| crystal | symmetry | functional | remark | highest phonon wavenumber at q = 0 (without LO–TO splitting) [cm-1] |
|---|---|---|---|---|
| Ti₂NbZn₃ | P4/mmm | PET-MAD-S 1.6 (machine-learned potential) | without LO-TO splitting | 250 |